{"compound": "rhombohedral dimolybdenum nitride", "space_group": "R-3m", "method": "MACE-MPA-0 (machine-learned potential)", "lowest optical phonon at the zone centre (negative if imaginary) [cm⁻¹]": 124.9}
{"compound": "rhombohedral In7N2P5", "space_group": "R3m", "method": "PBEsol", "lowest optical phonon at the zone centre (negative if imaginary) [cm⁻¹]": 28.96}
{"compound": "orthorhombic AuLaBaS3", "space_group": "Cmcm", "method": "PBEsol", "lowest optical phonon at the zone centre (negative if imaginary) [cm⁻¹]": 33.51, "mean electronic relative permittivity": 7.333, "long-wavelength refractive index (mean over directions)": 2.708}
{"compound": "Ga4Al3PAs6", "space_group": "R3m", "method": "r2SCAN", "lowest optical phonon at the zone centre (negative if imaginary) [cm⁻¹]": 38.92}
{"compound": "zinc-blende BP", "space_group": "F-43m", "system": "-3% biaxial strain in the (110) plane", "method": "r2SCAN", "lowest optical phonon at the zone centre (negative if imaginary) [cm⁻¹]": 840.8, "mean lattice thermal conductivity at 300 K [W/(m K)]": 612.6, "mean lattice thermal conductivity at 300 K with a single isotope of each element [W/(m K)]": 700.2, "lab value": "unstrained BP (cubic, F-43m): thermal conductivity 500 W/(m K) (298 K)"}
{"compound": "FrAlTe2", "space_group": "P63/mmc", "method": "HSE06", "lowest optical phonon at the zone centre (negative if imaginary) [cm⁻¹]": 27.90}
{"compound": "CsIF6", "space_group": "R-3m", "method": "HSE06", "lowest optical phonon at the zone centre (negative if imaginary) [cm⁻¹]": -107.7}
{"compound": "BaCu3B2", "space_group": "P6/mmm", "method": "PET-MAD-S 1.6 (machine-learned potential)", "lowest optical phonon at the zone centre (negative if imaginary) [cm⁻¹]": 56.85}